Calculated properties

SiNF (Pca21)
functional: r2SCAN+D4
computed band gap: 6.28 eV

CsLuO2 (P63/mmc)
functional: r2SCAN meta-GGA
electronic permittivity by r2SCAN: 3.94

Rb3KNa2P2 (P-4m2)
functional: HSE06 hybrid DFT
computed least direct gap: 1.69 eV

Mn2(OH)3Br (P1)
functional: DFT (PBE)
formation energy: -1.02 eV/atom

CsK2Lu3O6 (C2/m)
functional: an optimally tuned hybrid with spin-orbit coupling
computed band gap: 5.57 eV

LaPtAl (Pnma)
functional: DFT (PBE)
magnetic moment: 0.00 μB/atom

CaLaAl2 (Ama2)
functional: r2SCAN meta-GGA
magnetic moment: 0.00 μB/atom

TlLuTe2 (R-3m)
functional: r2SCAN meta-GGA
electronic permittivity by r2SCAN: 9.05

La4IrPt3 (Pmm2)
functional: r2SCAN meta-GGA
magnetic moment: 0.00 μB/atom

Ba2CrS4 (P21/m)
functional: r2SCAN meta-GGA
magnetic moment: 0.29 μB/atom

La2Te2S (Ibam)
functional: DFT (PBE)
formation energy: -1.76 eV/atom

SrCuSF (P4/nmm)
functional: r2SCAN meta-GGA
density: 5.01 g/cm³
energy above competing phases: -17 meV/atom
cohesive energy: 4.69 eV/atom

Rb2Pd3S4 (Fddd)
functional: r2SCAN+rVV10
bulk modulus: 31 GPa

Rb2LiVO4 (Cmc21)
functional: r2SCAN+rVV10
density: 3.69 g/cm³
cohesive energy: 4.92 eV/atom

KCuTe (P63/mmc)
functional: r2SCAN meta-GGA
volume: 28.8 Å³/atom

Hf2Ni (Pnma)
functional: r2SCAN meta-GGA
formation energy: -0.31 eV/atom